First-principles data

Compound; Case; Functional; Remark; Result
germanium dangling bond back-bonded to three germanium atoms near the interface of GeO2 with Ge(111); depth in Ge = 0.8 Å, relative to interface 2; TASK; "one site in one model; one charge is only metastable; the same calculation in HSE06 failed its lab check on Si and SiC"; ε(+1/0) − E_VBM, Ge -0.49 eV
interstitial H near the interface of pseudomorphic Ge on Si(001); 7.3 Å into Ge, measured from interface 1, 2 Ge bonds (q = +1), 1 Ge bonds (q = -1); HSE06 hybrid DFT; "one site in one model; a metastable level; a charge may be bound only by the small cell; this method missed its lab check"; "ε(+1/0) − E_VBM, Ge 0.25 eV; CTL (+1/0) depth below the Ge CBM 0.20 eV; ε(+1/0) − E_VBM, Si 1.21 eV; CTL (+1/0) depth below the Si CBM -0.08 eV"